Calculated properties

When monoclinic W3VGeSi7 (Cm) is calculated with DFT-r2SCAN, the mean density of states in a window of roughly ±0.4 eV centred on EF is 0.237 states/eV per atom.